Simulation summary

formula & symmetry & system & functional & remark & result \\
\hline
gas-phase reaction Hf(CH3O)(MeCp)2(CH3) + SiH3OSiOSiH3 → Hf(Si(CH3)(OSiH3)2)(CH3O)(MeCp)2 & - & second reactant: a molecular model of a twofold Si, which is a silylene; surface modeled: silica & transition-state theory with Eckart tunneling on ωB97M-V//ωB97X-D3(BJ) & not checked against measurements; overstated, as the saddle lies below the reactants & log10 of the per-collision reaction probability at 100 °C in the high-pressure limit -6.5; log10 of the per-collision reaction probability at 200 °C in the high-pressure limit -6.7; log10 of the per-collision reaction probability at 300 °C in the high-pressure limit -6.8; log10 of the per-collision reaction probability at 400 °C in the high-pressure limit -6.9 \\
amorphous indium-gallium oxide (1:5 In:Ga) & - & O atom (bonded to 2 In and 2 Ga; to 3 In and 1 Ga without the defect; 2.51 Å from the defect) at interstitial H (charge -1; as a hydroxyl; nearest metals Ga at 2.4 Å, Ga at 2.7 Å, In at 2.7 Å, Ga at 2.8 Å and In at 3.2 Å) & r2SCAN & not checked against measurements; a learned potential made the glass; it may ionize in a larger cell; metals trap two of the electrons, and in HSE06 such forms are almost never as stable as charge +1; without the cell's charged background, about 0.2 eV higher per unit of positive charge; with the core hole its sign may differ & initial-state O 1s core-level binding energy shift relative to the O average in the defect-free film -0.31 eV; initial-state ΔBE(O 1s) vs. the same atom without the defect -0.42 eV \\
CHCHCCHCHCHCC(a) → CHCCHCHCHCC(a) + CH(a) on the rhodium (100) surface & - & - & non-spin-polarized r2SCAN+rVV10//rev-vdW-DF2 in VASP & the same calculation in rev-vdW-DF2 missed its lab check; these minima needn't be the lowest & activation barrier of the forward step, referenced to the local minimum just before the saddle point 0.892 eV; transition-state energy relative to the local minimum just after it on the reaction path 1.188 eV \\
amorphous Ga-Zn oxide (Ga:Zn = 2:1) & - & Ga atom (bonded to 4 O; 3.47 Å from the defect) at interstitial H (charge -1; as a hydroxyl; nearest metals Ga at 2.5 Å, Ga at 2.5 Å, Ga at 2.6 Å, Ga at 3.0 Å and Ga at 3.1 Å) & r2SCAN & such values missed their lab check; a learned potential made the glass; metals trap two of the electrons; includes a lasting rearrangement of the glass; the sign means little, as η is near 1 & nuclear quadrupole coupling constant C_Q of ⁷¹Ga 14.2 MHz; asymmetry η$_Q$ of the quadrupole coupling tensor 0.99 \\
surface step HI* + O* → OH* + I* over Si-terminated Mo$_5$Si$_3$(110) & - & - & optB88-vdW//rev-vdW-DF2 & the same calculation in rev-vdW-DF2 missed its lab check & E$_a$ relative to separately adsorbed reactants 0.26 eV \\
amorphous SiO$_2$ with 4.1 F/nm² & - & ligand transfer F* + SOCl2 → Cl* + SOFCl, which hands Cl to a top Si atom (originally bonded to 3 O and 1 F), 1.45 nm² cell & transition-state theory on ωB97M-V//r2SCAN+rVV10 & r2SCAN+rVV10 missed its lab check on barriers; one patch of a glass that a learned potential made; the surface is metastable, as it has a lower form & common logarithm of the reaction frequency per free site in s⁻¹ at 150 °C, gas supplied at 1 Torr -22.8; common logarithm of the reaction frequency per free site in s⁻¹ at 250 °C, gas supplied at 1 Torr -18.2; common logarithm of the reaction frequency per free site in s⁻¹ at 350 °C, gas supplied at 1 Torr -15.1; base-10 logarithm of the forward rate constant in s⁻¹ at 150 °C, with the adsorbed state as the initial state -16.8; base-10 logarithm of the forward rate constant in s⁻¹ at 250 °C, with the adsorbed state as the initial state -11.2; base-10 logarithm of the forward rate constant in s⁻¹ at 350 °C, with the adsorbed state as the initial state -7.5 \\
bare (-111) surface of monoclinic HfO$_2$ & - & O atom (in C9H21O3Ti; bonded to C and Ti) of the adsorbed product of the step Ti(OiPr)4 → Ti(OiPr)3* + OiPr*, coverage 0.76 per nm² & PBEsol ΔSCF on r2SCAN+rVV10 geometries & its lab check passed, but had no case like this; the product may have lower forms & O 1s binding energy (referenced to the vacuum level of the adsorbate-free surface, calibrated to one measured line) 536.82 eV; O 1s relative binding energy (substrate line set to zero) 1.17 eV \\
gas-phase silyl group transfer between SiH$_2$I$_2$ and Si$_2$Cl$_6$ producing SiH$_2$ISiCl$_3$ and SiCl$_3$I & - & - & transition-state theory with Eckart tunneling on ωB97M-V//ωB97X-D3(BJ) & not checked against measurements; a lower saddle may exist & log₁₀ of the second-order rate constant (cm³ molecule⁻¹ s⁻¹) in the infinite-pressure limit at 100 °C -55.6; log₁₀ of the second-order rate constant (cm³ molecule⁻¹ s⁻¹) in the infinite-pressure limit at 200 °C -47.1; log₁₀ of the second-order rate constant (cm³ molecule⁻¹ s⁻¹) in the infinite-pressure limit at 300 °C -41.6; log₁₀ of the second-order rate constant (cm³ molecule⁻¹ s⁻¹) in the infinite-pressure limit at 400 °C -37.7 \\
wurtzite gallium(III) nitride & P6$_3$mc, no. 186 & Mn dopant on a Ga site neighboring the N self-interstitial, charge 0, spin 5/2, about C1 symmetry, nucleus: Ga with 4 N at 1.85 to 1.92 Å, 3.62 Å from the atom with the most spin & PBEsol on HSE06 geometries & a state with opposed spins is lower; not HSE06's ground state & nuclear quadrupole coupling constant (NQCC) of gallium-69 22.3 MHz; integrated spin magnetization in the atom's Voronoi volume -0.004 electrons \\
aluminium arsenide & F-43m, no. 216 & in uniaxial strain normal to (100), lateral lattice held & r2SCAN & on a k-mesh that may miss the band edges & calculated band gap at 15% tensile strain 1.00 eV; calculated band gap at 18% tensile strain 0.66 eV; calculated band gap at 21% tensile strain 0.31 eV; calculated band gap at 24% tensile strain 0.00 eV; calculated band gap at 27% tensile strain 0.00 eV; calculated band gap at 30% tensile strain 0.00 eV \\
amorphous gallium-zinc oxide (1:2 Ga:Zn) & - & Ga atom (bonded to 4 O at 1.81 to 1.87 Å), defect-free, quenched sample 3 & r2SCAN with semicore states & such values missed their lab check; a learned potential made the glass & nuclear quadrupole coupling constant C_Q of ⁷¹Ga -15.9 MHz \\
wurtzite AlN & P63mc & Na on Al's site, net spin 2 μB at charge 0 and 1 μB at charge -1, in a metastable form at charge -1 & r2SCAN & such values missed their lab check & reorganisation energy λ for q = 0, starting at the q = -1 equilibrium geometry 0.40 eV; HR factor, q = 0, starting at the q = -1 geometry 5.9; effective phonon energy ħΩ in charge state 0, along the 0/-1 configuration coordinate 48 meV; reorganisation energy λ for q = -1, starting at the q = 0 equilibrium geometry 0.42 eV; HR factor, q = -1, starting at the q = 0 geometry 5.7; effective phonon energy ħΩ in charge state -1, along the 0/-1 configuration coordinate 55 meV \\